Simulation summary

Q: What does HSE06 give for Co on Ti's site in rutile TiO2 in P42/mnm?
A: The shortest Co–O bond length, q = -3 is 2.05 Å and the distance of the Co atom from the lattice site, charge -3 is 0.00 Å.

Q: What does r2SCAN give for a cobalt interstitial defect (Co$_\text{i}$) in ordered PbZr$_{0.5}$Ti$_{0.5}$O$_{3}$ in R3m (remark: this charge state isn't settled)?
A: The shortest Co–O bond length, q = -1 is 1.91 Å.